Within DFT-PBE, NiCu (space group P$\bar{6}$m2, no. 187) is found to have a mean Fermi speed of 3.270 10⁵ m/s and a relative energy E$_{rel}$ vs. the CuPt-type polymorph of 13.24 meV per atom.
ordered GaSe$_{0.75}$S$_{0.25}$ (space group P3m1, no. 156) (+2% biaxial strain parallel to (0001)) was studied in HSEsol, where its computed band gap equals 1.20 eV.